First-principles data

Formula, Symmetry, Case, Theory, Remark, Result
elementary step CH2OH* + * → CH2* + OH* on Ru(0001), -, -, RPBE//rev-vdW-DF2, not checked against measurements, reaction energy with each species adsorbed separately -0.75 eV
RhI2(ads) → RhI(ads) + I(ads) on the Rh(111) surface, -, -, rev-vdW-DF2, this method puts whole depositions too far uphill, reaction energy with each species adsorbed separately 0.26 eV
antiparallel bilayer of boron phosphide on WS2 midway between AbA Ba and AbA Cb stacking, -, "anion positions in capital letters, lowest plane first, strained to remove the lattice mismatch", r²SCAN+rVV10, not checked against measurements, energy relative to AbA Ba stacking -4.83 meV per unit cell; interlayer distance between facing atomic planes 3.525 Å; electrostatic potential of the top vacuum region relative to the bottom one 115.9 mV
bare amorphous HfO2, -, "ligand transfer O* + NbF5 → O-NbF4* + F*, which hands F to a top Hf atom (originally bonded to 5 O), 1.19 nm² cell", r²SCAN+rVV10, not checked against measurements; a ligand has nearly transferred in the adsorbed state; one patch of a glass that a learned potential made, adsorption energy before reaction (negative if bound) -3.59 eV
β-Si3N4, P63/m, "Ti on Si's site next to interstitial H, charge 0, Cs symmetry, local vibrational mode: the highest of 3, mainly a stretch of N-H", HSE06 at r²SCAN's lattice, -, harmonic vibrational wavenumber 3361 cm-1
clean W(110) surface, -, "reaction CH3O3S* + H2O → MeSO3H + OH* at a full inhibitor layer of methanesulfonic acid (bound by MeSO3H → CH3SO3* + ½ H2; 6.1 per nm²), 1.48 nm² supercell", r²SCAN+rVV10, this method missed its lab check on layers' densities and losses; a higher saddle may lie on the way; a lower path may exist; includes a rearrangement of the surface; the top comes before the co-reactant splits, activation barrier relative to the adsorbed state 1.93 eV
adlayer of Cp on Ni-terminated δ-Ni2Si(100) (axes b < a < c), -, surface cell area 1.05 nm², RPBE//rev-vdW-DF2, not checked against measurements, "E_form per adsorbate (mean, 1.0 nm⁻², reference states CH4(g), H2(g)) 6.08 eV; E_form per adsorbate (mean, 1.9 nm⁻², reference states CH4(g), H2(g)) 6.14 eV; E_form per adsorbate (mean, 2.9 nm⁻², reference states CH4(g), H2(g)) 6.68 eV; E_form per adsorbate (mean, 3.8 nm⁻², reference states CH4(g), H2(g)) 7.02 eV"
amorphous In-Ga-Zn oxide (In:Ga:Zn = 3:2:1), -, "O atom (bonded to 3 In and 1 Ga; 3.38 Å from the defect) at an O vacancy holding one H (charge +1; as H on metal; the missing O was bonded to 2 In and 2 Ga; nearest metals In at 2.0 Å, Ga at 2.3 Å, In at 2.3 Å, Ga at 2.4 Å and In at 2.9 Å)", DFT-r2SCAN, "such values missed their lab check; a learned potential made the glass; the sign means little, as η is near 1", ¹⁷O quadrupolar coupling constant C_Q -2.80 MHz; electric-field-gradient (EFG) asymmetry η 0.95
V + Ir system (two neutral atoms in free space), -, "lowest-energy state found, with respect to the isolated atoms", scalar-relativistic PBE0, not checked against measurements, pair potential V(r) at r = 0.7 Å 689.1 eV; pair potential V(r) at r = 0.8 Å 389.2 eV; pair potential V(r) at r = 0.9 Å 225.4 eV
an adlayer of atomic N on Co/Si-terminated CoSi2(110), -, 1.21 nm² cell, r²SCAN+rVV10//rev-vdW-DF2, "not checked against measurements; the surface itself rearranges; may be too high, as it was run without spin", "E_form per adsorbate (mean, 4.9 nm⁻², N2(g) reference) -0.68 eV"
interstitial O in amorphous InGaZnO4 of low density (4.75 g/cm³), -, "at a site where it rests at charge 0 as a peroxide ion, with O bonded to Zn at 2.01 Å, In at 2.25 Å, and O bonded to Ga at 1.90 Å, In at 2.27 Å", DFT-r2SCAN, "a learned potential made the glass; not checked against measurements, and a related check on crystals missed; the RPA puts such levels lower in energy; one site in one model", (2−/0) thermodynamic transition level below the conduction band edge 0.86 eV
zero-bias MIM junction of FE Hf0.5Zr0.5O2(001) (Pca2_1) with Mo(110) on both sides, -, "8 cation planes thick, ordered alloy, bcc Mo strained to fit the film, abrupt single-domain model, polarization counted from cubic fluorite, with 1/6 O added for each outermost cation at its top interface, polarized away from the top interface, planes counted from the interface that the polarization points away from", r²SCAN+rVV10, not checked against measurements, local density of states at the Fermi energy in cation plane 7 0.0090 per eV per cation; local density of states at the Fermi energy in cation plane 8 0.17 per eV per cation